With HISS, we obtain for CaAuZn2Sn in I4mm a lowest optical phonon at the zone centre (negative if imaginary) of 58.27 cm⁻¹.
Calculations on Al3Se2S2 in C2/m with PBEsol yield an energy of formation of -0.85 eV per atom.
Calculations on tetragonal WRuCo₂ in No. 123 with BEEF-vdW yield a lowest optical phonon at the zone centre (negative if imaginary) of 125.7 cm⁻¹.
Calculations on tetragonal zircon BiVO₄ (uniaxial strain ε = +3% along [001]) with HSE06 yield a theoretical smallest direct gap of 3.685 eV.